Computed values

At the HSE06 ΔSCF on r2SCAN geometries level, a Zn atom (neighbours O at 1.95, 1.97 and 2.03 Å; H at 1.61 Å; nearest metal Zn at 2.80 Å; 1.61 Å from the defect) at interstitial H (charge -1; as H on metal; nearest metals Zn at 1.6 Å, Zn at 1.9 Å, In at 2.5 Å, Zn at 2.7 Å and In at 2.8 Å) in amorphous InGaZnO4 (cooled at 3 K/ps) (remark: not checked against measurements; a learned potential made the glass; usually not the lowest form at this charge; includes a lasting rearrangement of the glass; without the cell's charged background, about 0.2 eV higher per unit of positive charge) shows a Zn 2p core-level shift (CLS) from the mean Zn binding energy in the pristine film of -0.12 eV.
According to RPBE//r2SCAN+rVV10, the reaction O-Hf(NEtMe)3* → O-HfH(NEtMe)2* + MeN=CHMe (β-hydride elimination; following O-H* + Hf(NEtMe)4 → O-Hf(NEtMe)3* + HNEtMe; the grafted Hf is bonded to one O and one OH of the surface) on α-cristobalite SiO₂(101) with 4.9 Q3 silanols (single Si-OH) per nm² (1.63 nm² cell) (remark: not checked against measurements) has a ΔE_rxn (separated products) of 1.09 eV, an overall reaction energy to separated products, best site found of 0.96 eV, an energy of reaction to the adsorbed products (desorption not included) of 1.12 eV and a ΔE_des of the gaseous product of -0.03 eV.